## cubic BaF2 in Fm-3m, -2% biaxial strain in the (001) plane
PBEsol results
D_calc: 5.162 g cm⁻³
average nearest-neighbor distance ⟨dNN⟩: 2.637 Å
shortest bond length from F to its first coordination sphere: 2.637 Å
distance from fluorine to the furthest atom in its first coordination sphere: 2.637 Å
perpendicular strain ε⊥ along the (001) normal: 1.933 %
expt.: unstrained BaF2 (Fm-3m): density 4.89 g/cm³ (printed as specific gravity)